Relaxed structures from a DFT study of Ti substituting for Mo at the coincidence interface of tetragonal MoSi2(110) with N-terminated TiN(111)

They can include metastable forms and reference structures, such as a clean host or a free molecule. Learned potentials proposed many of the starting structures, and made any amorphous part.

A periodic cell (Mo25N36Si52Ti28), relaxed in r2SCAN with the first 30 atoms held:
141
Lattice="9.0347 0 0 4.4959 7.8367 0 1.022 0.5919 23.6454" pbc="T T T"
Ti 1.481 0.875 19.153
Ti 4.508 0.895 19.246
Ti 7.517 0.874 19.198
Ti 2.994 3.488 19.2
Ti 5.972 3.499 19.177
Ti 9.009 3.476 19.153
Ti 4.486 6.066 19.177
Ti 10.533 6.091 19.246
Ti 7.482 6.087 19.255
N 4.514 2.606 20.216
N 9.011 5.101 20.225
N 6.029 5.245 20.211
N 12.02 5.245 20.216
N 7.388 7.903 20.225
N 10.524 2.616 20.314
N 10.594 7.89 20.313
N 7.52 2.629 20.369
N 13.536 7.84 20.369
Mo 9.047 1.76 21.849
Si 6.799 3.035 22.034
Si 11.227 3.023 22.005
Si 9.047 4.551 21.963
Si 13.53 7.013 22.034
Si 6.929 8.209 21.963
Si 11.17 8.223 22.036
Mo 4.515 1.828 22.251
Mo 6.718 5.645 22.257
Mo 11.346 5.633 22.251
Si 4.536 4.381 22.397
Si 8.975 6.952 22.472
Si 6.91 0.504 0.713
Si 9.099 1.773 0.657
Mo 6.877 3.085 0.738
Mo 4.594 7.028 0.741
Si 2.354 0.517 0.767
Si 4.618 1.785 0.772
Mo 2.337 3.09 0.813
Si 4.632 4.418 0.822
Si 9.148 4.385 0.765
Si 11.375 5.718 0.773
Mo 9.143 7.031 0.813
Si 6.838 5.695 0.86
Mo 3.49 1.119 3.034
Mo 8.006 1.125 3.012
Si 5.765 2.435 3.011
Si 10.263 2.431 3.028
Si 3.454 3.72 3.036
Si 7.986 3.719 3.022
Mo 5.733 5.04 3.036
Mo 10.25 5.046 3.034
Si 8.012 6.36 3.042
Si 12.524 6.365 3.014
Si 5.708 7.653 3.023
Si 10.246 7.655 3.047
Si 2.366 0.461 5.295
Si 6.901 0.469 5.292
Si 4.602 1.754 5.289
Si 9.121 1.753 5.293
Mo 2.348 3.062 5.282
Mo 6.87 3.063 5.285
Si 4.613 4.376 5.298
Si 9.134 4.374 5.29
Si 6.847 5.672 5.289
Si 11.37 5.671 5.289
Mo 4.598 6.989 5.284
Mo 9.118 6.986 5.277
Mo 3.476 1.086 7.53
Mo 5.723 5.014 7.527
Mo 10.249 4.999 7.521
Si 7.983 6.308 7.527
Si 10.241 7.618 7.515
Mo 8.015 1.095 7.57
Si 5.742 2.408 7.578
Si 10.257 2.391 7.588
Si 3.459 3.685 7.559
Si 7.988 3.701 7.569
Si 12.516 6.318 7.573
Si 5.715 7.623 7.59
Si 6.854 0.404 9.712
Si 4.592 4.361 9.746
Mo 9.129 6.93 9.673
Si 2.446 0.36 9.822
Si 4.598 1.681 9.81
Mo 2.395 3.063 9.78
Mo 6.796 3.063 9.781
Si 9.15 4.378 9.828
Si 6.887 5.633 9.776
Si 11.321 5.631 9.811
Mo 4.61 6.917 9.83
Si 9.072 1.874 10.039
Mo 1.399 0.936 11.997
Ti 7.547 0.94 12.047
Si 2.991 3.493 12.141
Si 6.075 3.501 12.137
Si 4.53 6.075 12.122
Si 9.081 6.961 12.112
N 4.529 2.827 12.987
N 5.874 5.159 12.993
N 12.207 5.153 12.965
N 7.351 2.694 13.138
N 10.707 2.737 13.114
N 13.473 7.68 13.078
N 7.643 7.824 13.073
N 10.476 7.839 13.111
N 9.04 5.445 13.186
Ti 9.072 1.809 14.126
Ti 7.622 4.448 14.232
Ti 10.462 4.455 14.233
Ti 6.062 7.057 14.23
Ti 3.067 1.704 14.284
Ti 5.957 1.729 14.376
Ti 11.968 6.99 14.351
Ti 4.507 4.377 14.456
Ti 9.008 7.042 14.527
N 9.031 3.531 15.443
N 1.509 0.901 15.467
N 7.537 0.906 15.478
N 3.003 3.513 15.518
N 6.02 3.516 15.522
N 4.51 6.124 15.518
N 7.484 6.117 15.533
N 10.542 6.111 15.55
N 4.51 0.928 15.592
Ti 4.501 2.623 16.744
Ti 7.52 2.643 16.679
Ti 10.527 2.653 16.655
Ti 6.022 5.257 16.723
Ti 9.043 5.272 16.746
Ti 13.521 7.852 16.683
Ti 12.024 5.252 16.751
Ti 7.535 7.866 16.751
Ti 10.507 7.86 16.767
N 2.977 1.766 17.938
N 9.017 1.756 17.928
N 10.519 4.35 17.936
N 7.523 4.358 17.926
N 5.992 6.995 17.932
N 6.036 1.764 17.955
N 4.501 4.37 17.967
N 9.01 6.985 18.003
N 12.034 6.996 17.956

A periodic cell (Mo25N36Si52Ti28), relaxed in r2SCAN with the first 30 atoms held:
141
Lattice="9.0347 0 0 4.4959 7.8367 0 1.022 0.5919 23.6454" pbc="T T T"
Ti 1.481 0.875 19.153
Ti 4.508 0.895 19.246
Ti 7.517 0.874 19.198
Ti 2.994 3.488 19.2
Ti 5.972 3.499 19.177
Ti 9.009 3.476 19.153
Ti 4.486 6.066 19.177
Ti 10.533 6.091 19.246
Ti 7.482 6.087 19.255
N 4.514 2.606 20.216
N 9.011 5.101 20.225
N 6.029 5.245 20.211
N 12.02 5.245 20.216
N 7.388 7.903 20.225
N 10.524 2.616 20.314
N 10.594 7.89 20.313
N 7.52 2.629 20.369
N 13.536 7.84 20.369
Mo 9.047 1.76 21.849
Si 6.799 3.035 22.034
Si 11.227 3.023 22.005
Si 9.047 4.551 21.963
Si 13.53 7.013 22.034
Si 6.929 8.209 21.963
Si 11.17 8.223 22.036
Mo 4.515 1.828 22.251
Mo 6.718 5.645 22.257
Mo 11.346 5.633 22.251
Si 4.536 4.381 22.397
Si 8.975 6.952 22.472
Si 6.913 0.525 0.718
Si 9.103 1.794 0.66
Mo 6.88 3.106 0.742
Mo 4.597 7.049 0.742
Si 2.357 0.536 0.771
Si 4.621 1.804 0.774
Mo 2.341 3.11 0.818
Si 4.633 4.437 0.824
Si 9.151 4.404 0.771
Si 11.378 5.737 0.774
Mo 9.145 7.05 0.814
Si 6.841 5.716 0.864
Mo 3.496 1.155 3.041
Mo 8.013 1.162 3.017
Si 5.771 2.474 3.019
Si 10.268 2.468 3.038
Si 3.46 3.758 3.042
Si 7.993 3.756 3.028
Mo 5.739 5.077 3.041
Mo 10.255 5.084 3.041
Si 8.018 6.398 3.05
Si 12.531 6.401 3.019
Si 5.714 7.691 3.028
Si 10.253 7.692 3.047
Si 2.373 0.518 5.304
Si 6.908 0.522 5.294
Si 4.613 1.812 5.295
Si 9.13 1.809 5.315
Mo 2.357 3.119 5.288
Mo 6.879 3.116 5.288
Si 4.618 4.428 5.312
Si 9.144 4.426 5.304
Si 6.855 5.724 5.293
Si 11.381 5.726 5.295
Mo 4.605 7.043 5.288
Mo 9.129 7.041 5.287
Mo 3.489 1.165 7.537
Mo 5.737 5.076 7.529
Mo 10.26 5.074 7.537
Si 7.995 6.384 7.52
Si 10.272 7.703 7.534
Mo 8.03 1.172 7.58
Si 5.753 2.476 7.582
Si 10.276 2.473 7.607
Si 3.457 3.756 7.586
Si 8 3.771 7.591
Si 12.524 6.384 7.582
Si 5.73 7.689 7.591
Mo 9.145 7.051 9.653
Si 2.464 0.432 9.832
Si 6.868 0.5 9.814
Si 4.612 1.772 9.841
Mo 6.83 3.178 9.814
Si 4.584 4.409 9.762
Si 9.114 4.549 9.833
Si 6.89 5.745 9.75
Si 11.345 5.747 9.842
Mo 4.634 6.97 9.815
Ti 2.338 3.108 9.868
Si 9.015 1.743 10.048
Mo 1.431 0.879 12.043
Mo 8.991 3.43 12.044
Si 6.06 3.505 12.149
Si 3.131 3.567 12.142
Si 4.534 6.138 12.149
Si 9.127 7.041 12.076
N 10.752 2.747 13.01
N 4.554 2.819 13.003
N 5.874 5.156 13.022
N 12.226 5.173 13.003
N 9.033 5.357 13.046
N 7.622 7.796 13.046
N 7.351 2.703 13.132
N 13.517 7.656 13.133
N 10.389 7.77 13.188
Ti 9.009 1.738 14.102
Ti 6.003 1.652 14.244
Ti 11.936 7.01 14.245
Ti 3.023 1.697 14.287
Ti 7.585 4.429 14.286
Ti 10.49 4.402 14.287
Ti 6.096 7.002 14.285
Ti 4.52 4.371 14.481
Ti 8.961 6.94 14.479
N 7.516 0.874 15.437
N 1.493 0.881 15.469
N 4.505 0.896 15.536
N 2.998 3.489 15.513
N 6.012 3.491 15.532
N 9.021 3.482 15.469
N 4.5 6.102 15.532
N 10.534 6.087 15.537
N 7.484 6.088 15.578
Ti 4.495 2.614 16.75
Ti 7.499 2.601 16.676
Ti 10.534 2.621 16.661
Ti 6.034 5.248 16.731
Ti 12.018 5.224 16.75
Ti 13.501 7.836 16.676
Ti 9.018 5.247 16.755
Ti 7.517 7.837 16.755
Ti 10.495 7.832 16.752
N 6.03 1.742 17.945
N 9.008 1.738 17.93
N 2.984 1.75 17.938
N 7.517 4.34 17.933
N 10.517 4.343 17.938
N 5.985 6.987 17.933
N 12.026 6.989 17.945
N 4.496 4.358 17.964
N 9.007 6.97 17.997

A periodic cell (Mo25N36Si52Ti28), relaxed in r2SCAN with the first 30 atoms held:
141
Lattice="9.0347 0 0 4.4959 7.8367 0 1.022 0.5919 23.6454" pbc="T T T"
Ti 1.481 0.875 19.153
Ti 4.508 0.895 19.246
Ti 7.517 0.874 19.198
Ti 2.994 3.488 19.2
Ti 5.972 3.499 19.177
Ti 9.009 3.476 19.153
Ti 4.486 6.066 19.177
Ti 10.533 6.091 19.246
Ti 7.482 6.087 19.255
N 4.514 2.606 20.216
N 9.011 5.101 20.225
N 6.029 5.245 20.211
N 12.02 5.245 20.216
N 7.388 7.903 20.225
N 10.524 2.616 20.314
N 10.594 7.89 20.313
N 7.52 2.629 20.369
N 13.536 7.84 20.369
Mo 9.047 1.76 21.849
Si 6.799 3.035 22.034
Si 11.227 3.023 22.005
Si 9.047 4.551 21.963
Si 13.53 7.013 22.034
Si 6.929 8.209 21.963
Si 11.17 8.223 22.036
Mo 4.515 1.828 22.251
Mo 6.718 5.645 22.257
Mo 11.346 5.633 22.251
Si 4.536 4.381 22.397
Si 8.975 6.952 22.472
Si 6.898 0.527 0.722
Si 9.088 1.794 0.662
Si 2.344 0.537 0.769
Si 4.606 1.806 0.774
Mo 2.328 3.111 0.823
Mo 6.866 3.108 0.75
Si 4.622 4.441 0.826
Si 9.14 4.407 0.771
Si 11.364 5.738 0.776
Mo 4.581 7.05 0.75
Mo 9.13 7.052 0.824
Si 6.826 5.719 0.864
Mo 7.984 1.164 3.032
Si 5.747 2.476 3.013
Si 10.241 2.473 3.039
Si 3.432 3.762 3.043
Si 7.969 3.762 3.026
Si 12.502 6.407 3.021
Si 5.684 7.692 3.027
Mo 3.467 1.162 3.051
Mo 5.715 5.083 3.052
Mo 10.232 5.086 3.052
Si 7.996 6.403 3.06
Si 10.223 7.693 3.062
Si 2.33 0.513 5.285
Si 6.858 0.518 5.326
Si 4.577 1.81 5.281
Si 9.085 1.81 5.309
Mo 2.312 3.13 5.319
Mo 6.849 3.123 5.29
Si 4.582 4.44 5.296
Si 9.11 4.445 5.306
Si 6.827 5.74 5.319
Si 11.336 5.736 5.303
Mo 4.561 7.048 5.303
Mo 9.094 7.042 5.318
Mo 3.429 1.173 7.511
Si 5.715 2.485 7.504
Si 7.95 3.788 7.547
Mo 5.689 5.081 7.526
Mo 7.964 1.174 7.61
Si 10.211 2.46 7.618
Si 3.419 3.775 7.572
Mo 10.209 5.095 7.611
Si 7.983 6.424 7.63
Si 12.461 6.397 7.591
Si 5.684 7.687 7.575
Si 10.181 7.683 7.674
Si 4.596 1.821 9.604
Si 6.775 5.712 9.71
Si 2.647 0.312 9.816
Mo 2.371 3.085 9.83
Mo 6.787 3.188 9.771
Si 4.556 4.419 9.754
Si 9.056 4.476 9.754
Mo 4.571 6.964 9.798
Si 6.84 0.526 9.86
Si 9.021 1.732 9.941
Si 11.345 5.681 9.962
Si 9.926 6.376 11.82
Ti 4.326 0.834 11.886
Mo 1.453 0.962 11.896
Mo 9.076 3.328 11.911
Si 3.019 3.509 12.139
Si 6.117 3.529 12.126
Si 4.569 6.134 12.157
N 4.559 2.742 12.899
N 5.905 5.139 12.985
N 12.258 5.12 12.988
N 9.189 5.271 13.036
N 10.449 7.737 13.03
N 7.39 2.716 13.102
N 10.736 2.722 13.134
N 13.572 7.646 13.131
N 7.498 7.9 13.137
Ti 9.027 1.743 14.133
Ti 6.045 1.648 14.246
Ti 7.635 4.437 14.265
Ti 6.113 7.025 14.301
Ti 8.955 6.963 14.314
Ti 11.963 7.021 14.265
Ti 3.01 1.736 14.416
Ti 10.545 4.391 14.375
Ti 4.546 4.361 14.472
N 7.544 0.876 15.444
N 1.486 0.887 15.485
N 4.54 0.877 15.508
N 6.048 3.478 15.503
N 9.04 3.478 15.46
N 4.514 6.095 15.508
N 7.518 6.095 15.536
N 10.539 6.113 15.508
N 3.026 3.5 15.551
Ti 7.521 2.605 16.669
Ti 10.539 2.626 16.689
Ti 6.045 5.233 16.736
Ti 9.033 5.263 16.723
Ti 7.55 7.821 16.727
Ti 10.504 7.828 16.719
Ti 13.523 7.826 16.684
Ti 4.52 2.625 16.756
Ti 12.055 5.217 16.762
N 3 1.743 17.939
N 6.041 1.738 17.941
N 9.016 1.737 17.932
N 7.533 4.343 17.922
N 10.521 4.352 17.939
N 6.001 6.981 17.928
N 12.031 6.99 17.942
N 4.512 4.359 17.97
N 9.022 6.971 17.988

A periodic cell (Mo25N36Si52Ti28), relaxed in r2SCAN with the first 30 atoms held:
141
Lattice="9.0347 0 0 4.4959 7.8367 0 1.022 0.5919 23.6454" pbc="T T T"
Ti 1.481 0.875 19.153
Ti 4.508 0.895 19.246
Ti 7.517 0.874 19.198
Ti 2.994 3.488 19.2
Ti 5.972 3.499 19.177
Ti 9.009 3.476 19.153
Ti 4.486 6.066 19.177
Ti 10.533 6.091 19.246
Ti 7.482 6.087 19.255
N 4.514 2.606 20.216
N 9.011 5.101 20.225
N 6.029 5.245 20.211
N 12.02 5.245 20.216
N 7.388 7.903 20.225
N 10.524 2.616 20.314
N 10.594 7.89 20.313
N 7.52 2.629 20.369
N 13.536 7.84 20.369
Mo 9.047 1.76 21.849
Si 6.799 3.035 22.034
Si 11.227 3.023 22.005
Si 9.047 4.551 21.963
Si 13.53 7.013 22.034
Si 6.929 8.209 21.963
Si 11.17 8.223 22.036
Mo 4.515 1.828 22.251
Mo 6.718 5.645 22.257
Mo 11.346 5.633 22.251
Si 4.536 4.381 22.397
Si 8.975 6.952 22.472
Si 6.915 0.517 0.714
Si 9.104 1.786 0.659
Mo 6.881 3.099 0.739
Mo 4.598 7.041 0.741
Si 2.359 0.529 0.768
Si 4.622 1.797 0.771
Mo 2.342 3.102 0.815
Si 4.635 4.43 0.822
Si 9.153 4.397 0.767
Si 11.379 5.73 0.771
Mo 9.147 7.043 0.812
Si 6.842 5.708 0.861
Mo 3.498 1.143 3.037
Mo 8.015 1.149 3.013
Si 5.773 2.459 3.012
Si 10.271 2.455 3.034
Si 3.462 3.744 3.038
Si 7.995 3.742 3.022
Mo 5.741 5.064 3.038
Mo 10.258 5.071 3.036
Si 8.021 6.385 3.045
Si 12.533 6.389 3.013
Si 5.716 7.677 3.024
Si 10.255 7.679 3.045
Si 2.378 0.498 5.297
Si 6.911 0.502 5.293
Si 4.613 1.789 5.291
Si 9.13 1.786 5.304
Mo 2.358 3.098 5.286
Mo 6.881 3.097 5.283
Si 4.623 4.41 5.301
Si 9.148 4.41 5.291
Si 6.858 5.707 5.287
Si 11.385 5.708 5.282
Mo 4.609 7.023 5.285
Mo 9.133 7.022 5.283
Mo 3.492 1.138 7.537
Mo 10.267 5.048 7.524
Mo 5.739 5.052 7.523
Si 8.002 6.363 7.522
Si 10.274 7.677 7.542
Mo 8.03 1.143 7.576
Si 10.269 2.435 7.602
Si 5.757 2.451 7.572
Si 3.467 3.732 7.569
Si 7.992 3.741 7.555
Si 12.53 6.363 7.571
Si 5.734 7.662 7.585
Si 4.61 4.398 9.748
Si 9.132 4.468 9.709
Mo 9.149 7.01 9.673
Si 2.462 0.405 9.824
Si 4.622 1.745 9.814
Mo 2.392 3.115 9.819
Mo 6.831 3.142 9.788
Si 6.893 5.705 9.776
Si 11.358 5.719 9.815
Mo 4.637 6.941 9.8
Si 6.879 0.476 9.857
Si 9 1.723 10.036
Mo 1.428 0.975 12.007
Ti 9.012 3.502 12.023
Si 3.049 3.544 12.131
Si 6.079 3.509 12.141
Si 4.544 6.15 12.14
Si 9.096 6.992 12.105
N 4.534 2.833 12.969
N 5.876 5.164 13.013
N 12.219 5.173 12.969
N 7.404 2.777 13.134
N 10.665 2.795 13.071
N 9.025 5.311 13.107
N 13.544 7.675 13.118
N 7.613 7.776 13.069
N 10.374 7.761 13.183
Ti 9.018 1.724 14.121
Ti 2.987 1.7 14.235
Ti 6.017 1.657 14.231
Ti 11.932 7.021 14.233
Ti 6.098 6.986 14.291
Ti 10.504 4.437 14.351
Ti 7.529 4.456 14.376
Ti 4.508 4.378 14.458
Ti 8.961 6.974 14.518
N 7.51 0.877 15.439
N 1.498 0.886 15.468
N 4.505 0.918 15.534
N 2.999 3.492 15.516
N 6.008 3.492 15.521
N 9.02 3.49 15.479
N 4.495 6.11 15.521
N 10.539 6.11 15.548
N 7.481 6.107 15.591
Ti 4.5 2.627 16.729
Ti 7.501 2.608 16.679
Ti 10.54 2.634 16.672
Ti 6.024 5.258 16.739
Ti 13.497 7.853 16.665
Ti 12.021 5.239 16.753
Ti 9.011 5.261 16.756
Ti 7.514 7.829 16.752
Ti 10.513 7.829 16.754
N 6.03 1.746 17.942
N 9.009 1.741 17.929
N 2.986 1.756 17.936
N 7.513 4.344 17.938
N 10.521 4.348 17.941
N 5.98 6.996 17.935
N 12.03 6.996 17.949
N 4.493 4.357 17.966
N 9.01 6.982 18.002

A slab (Mo25N36Si52Ti28, net moment 0.8 μB), relaxed in r2SCAN with the first 30 atoms held:
141
Lattice="9.0347 0 0 4.4959 7.8367 0 0 0 35.65" pbc="T T F"
Ti 1.481 0.875 12.351
Ti 4.508 0.895 12.445
Ti 7.517 0.874 12.396
Ti 2.994 3.488 12.399
Ti 5.972 3.499 12.375
Ti 9.009 3.476 12.351
Ti 4.486 6.066 12.375
Ti 10.533 6.091 12.445
Ti 7.482 6.087 12.453
N 2.892 0.066 13.424
N 4.514 2.606 13.414
N 9.011 5.101 13.424
N 6.029 5.245 13.409
N 12.02 5.245 13.414
N 6.098 0.053 13.511
N 10.524 2.616 13.512
N 0.005 0.003 13.567
N 7.52 2.629 13.567
Mo 9.047 1.76 15.047
Si 2.433 0.372 15.161
Si 6.674 0.386 15.235
Si 2.192 3.023 15.203
Si 6.799 3.035 15.232
Si 9.047 4.551 15.161
Si 4.495 7.013 15.232
Mo 4.515 1.828 15.449
Mo 11.346 5.633 15.449
Mo 6.718 5.645 15.455
Si 4.536 4.381 15.595
Si 8.975 6.952 15.67
Ti 7.51 0.87 5.453
N 6.133 0.073 6.385
N 8.897 0.078 6.385
N 7.513 2.468 6.385
N 4.517 2.604 6.522
N 10.507 2.607 6.519
N 6.011 5.235 6.471
N 8.999 5.234 6.468
N 12.02 5.248 6.522
N 7.497 7.827 6.468
Ti 2.997 1.736 7.272
Ti 4.5 4.36 7.272
Ti 7.505 4.375 7.274
Ti 10.511 4.362 7.272
Ti 6.009 6.959 7.274
Ti 8.988 6.959 7.266
Ti 5.902 1.807 7.516
Ti 9.125 1.806 7.497
Ti 12.018 6.846 7.516
N 1.496 0.859 8.725
N 4.505 0.855 8.727
N 6.016 3.494 8.721
N 9.003 3.496 8.725
N 4.503 6.106 8.72
N 7.507 6.101 8.684
N 10.498 6.109 8.727
N 7.511 0.871 8.821
N 2.992 3.487 8.768
Ti 3.014 0.03 9.891
Ti 4.492 2.63 9.944
Ti 10.538 2.624 9.93
Ti 2.995 5.214 9.944
Ti 5.982 5.218 9.886
Ti 9.04 5.226 9.891
Ti 6.03 0.013 9.983
Ti 9.009 0.016 9.96
Ti 7.515 2.595 9.96
N 2.997 1.736 11.137
N 9.021 1.745 11.149
N 7.513 4.369 11.114
N 10.51 4.362 11.137
N 6.007 6.968 11.114
N 9.005 6.969 11.145
N 6.005 1.748 11.155
N 4.5 4.36 11.164
N 12.018 6.965 11.155
Si 10.124 2.384 17.498
Si 3.378 1.128 17.613
Si 7.935 1.116 17.554
Si 5.642 2.395 17.615
Mo 7.9 3.698 17.593
Si 10.173 4.995 17.613
Si 12.4 6.329 17.614
Mo 5.619 7.638 17.593
Mo 3.365 3.703 17.669
Si 5.655 5.029 17.667
Si 7.863 6.307 17.707
Mo 10.166 7.641 17.662
Si 2.241 0.444 19.868
Si 6.776 0.445 19.89
Mo 4.517 1.746 19.896
Mo 9.033 1.751 19.871
Si 2.256 3.059 19.878
Si 6.79 3.062 19.856
Si 4.483 4.349 19.88
Si 9.013 4.346 19.869
Mo 6.762 5.668 19.894
Mo 11.277 5.675 19.893
Si 4.518 6.993 19.86
Si 9.039 6.989 19.898
Si 3.399 1.106 22.149
Si 7.915 1.105 22.125
Si 5.633 2.401 22.148
Si 10.148 2.39 22.139
Mo 3.378 3.711 22.146
Mo 7.896 3.71 22.145
Si 5.64 5.016 22.142
Si 10.167 5.025 22.137
Si 12.403 6.322 22.135
Mo 5.632 7.626 22.146
Si 7.879 6.317 22.15
Mo 10.149 7.634 22.155
Si 2.257 0.43 24.448
Si 6.777 0.449 24.448
Mo 9.027 1.73 24.391
Mo 4.513 1.758 24.417
Si 6.773 3.045 24.441
Si 2.289 3.081 24.404
Si 9.001 4.338 24.379
Si 4.492 4.356 24.425
Mo 6.758 5.649 24.407
Mo 11.29 5.682 24.396
Si 4.52 6.976 24.401
Si 9.049 7.01 24.397
Si 10.101 2.47 26.478
Si 10.118 5.09 26.544
Si 7.939 6.231 26.52
Mo 3.313 3.747 26.64
Mo 7.931 3.732 26.631
Mo 5.679 7.612 26.645
Mo 10.129 7.606 26.646
Si 3.529 1.258 26.73
Si 5.594 4.99 26.701
Si 12.469 6.343 26.668
Si 7.947 1.091 26.756
Si 5.665 2.419 26.767
Mo 1.823 1.506 28.497
Si 8.073 7.481 28.513
Si 10.153 3.86 28.577
Si 6.988 5.34 28.633
Si 11.122 6.004 28.623

A slab (Mo25N36Si52Ti28), relaxed in r2SCAN with the first 30 atoms held:
141
Lattice="9.0347 0 0 4.4959 7.8367 0 0 0 35.65" pbc="T T F"
Ti 1.481 0.875 12.351
Ti 4.508 0.895 12.445
Ti 7.517 0.874 12.396
Ti 2.994 3.488 12.399
Ti 5.972 3.499 12.375
Ti 9.009 3.476 12.351
Ti 4.486 6.066 12.375
Ti 10.533 6.091 12.445
Ti 7.482 6.087 12.453
N 2.892 0.066 13.424
N 4.514 2.606 13.414
N 9.011 5.101 13.424
N 6.029 5.245 13.409
N 12.02 5.245 13.414
N 6.098 0.053 13.511
N 10.524 2.616 13.512
N 0.005 0.003 13.567
N 7.52 2.629 13.567
Mo 9.047 1.76 15.047
Si 2.433 0.372 15.161
Si 6.674 0.386 15.235
Si 2.192 3.023 15.203
Si 6.799 3.035 15.232
Si 9.047 4.551 15.161
Si 4.495 7.013 15.232
Mo 4.515 1.828 15.449
Mo 11.346 5.633 15.449
Mo 6.718 5.645 15.455
Si 4.536 4.381 15.595
Si 8.975 6.952 15.67
N 2.998 0.001 6.502
N 6.01 0.002 6.506
N 9.02 0.001 6.503
N 4.497 2.613 6.505
N 7.507 2.613 6.503
N 10.519 2.613 6.5
N 5.995 5.226 6.502
N 9.007 5.226 6.502
N 12.018 5.227 6.505
Ti 2.991 1.741 7.242
Ti 6 1.741 7.248
Ti 9.014 1.741 7.234
Ti 4.49 4.354 7.248
Ti 7.501 4.354 7.243
Ti 10.512 4.355 7.242
Ti 5.989 6.966 7.243
Ti 9 6.966 7.248
Ti 12.01 6.965 7.248
N 1.497 0.873 8.788
N 4.506 0.868 8.789
N 7.514 0.873 8.792
N 2.989 3.485 8.783
N 6.004 3.486 8.78
N 9.016 3.49 8.788
N 4.491 6.099 8.78
N 7.51 6.104 8.783
N 10.509 6.103 8.789
Ti 3.012 0.008 9.9
Ti 6.017 0.006 9.921
Ti 9.022 0 9.893
Ti 4.508 2.617 9.909
Ti 7.507 2.615 9.893
Ti 10.534 2.622 9.878
Ti 6.01 5.234 9.899
Ti 9.019 5.235 9.9
Ti 12.027 5.234 9.91
N 2.994 1.748 11.124
N 6.013 1.745 11.139
N 9.014 1.741 11.129
N 7.511 4.358 11.121
N 10.519 4.354 11.124
N 5.997 6.973 11.121
N 12.019 6.974 11.139
N 4.494 4.357 11.151
N 9.01 6.972 11.155
Si 10.126 2.386 17.5
Si 3.379 1.13 17.615
Si 7.934 1.117 17.559
Si 5.642 2.397 17.616
Mo 7.901 3.699 17.589
Si 10.174 4.996 17.615
Si 12.4 6.329 17.616
Mo 5.619 7.64 17.589
Mo 3.365 3.704 17.666
Si 5.655 5.03 17.669
Si 7.863 6.308 17.71
Mo 10.166 7.642 17.658
Si 2.242 0.447 19.867
Si 6.775 0.446 19.892
Mo 4.518 1.747 19.888
Mo 9.035 1.755 19.868
Si 2.259 3.063 19.884
Si 6.79 3.065 19.856
Si 4.484 4.352 19.891
Si 9.015 4.351 19.867
Mo 6.76 5.671 19.893
Mo 11.276 5.678 19.888
Si 4.517 6.993 19.858
Si 9.037 6.99 19.901
Si 3.399 1.111 22.144
Si 7.919 1.109 22.125
Si 5.633 2.405 22.139
Si 10.153 2.401 22.143
Mo 3.383 3.713 22.145
Mo 7.895 3.715 22.132
Si 10.168 5.026 22.139
Si 12.401 6.317 22.136
Mo 5.631 7.63 22.136
Mo 10.147 7.634 22.149
Si 5.643 5.024 22.171
Si 7.875 6.318 22.165
Si 2.262 0.442 24.415
Si 6.776 0.447 24.415
Mo 4.511 1.767 24.401
Mo 9.032 1.763 24.372
Si 2.27 3.073 24.448
Si 6.765 3.069 24.404
Si 8.994 4.354 24.377
Mo 6.764 5.671 24.43
Mo 11.285 5.663 24.398
Si 4.523 6.985 24.383
Si 9.034 6.989 24.418
Si 4.497 4.37 24.471
Si 10.06 5.084 26.528
Si 10.1 2.302 26.609
Mo 7.891 3.709 26.59
Si 12.473 6.355 26.607
Mo 5.633 7.633 26.57
Mo 10.2 7.612 26.585
Si 3.528 1.082 26.658
Si 7.91 1.1 26.674
Si 5.635 2.413 26.658
Mo 3.352 3.747 26.733
Si 7.891 6.395 26.806
Si 5.639 5.017 26.915
Mo 9.815 3.726 28.578
Si 11.062 5.909 28.589
Ti 2.26 1.638 28.735
Si 7.608 4.899 28.819
Si 6.391 6.826 28.821
Si 3.218 3.974 29.278
